Simulation summary

the aqueous cleavage of the Si-H bond of Si(OH)2F-H by OH⁻, 3 further explicit waters, etchant at 1 mol/L, associative path by PBE0-D3(BJ)/SMD//B3LYP-D4 (remark: this method missed its lab check; in ωB97M-V/SMD it lies below a neighboring minimum, so is no barrier from that side) → relative Gibbs energy of the third transition state (hydrogen transfer, 25 °C, separated reactants = 0) -8.0 kJ/mol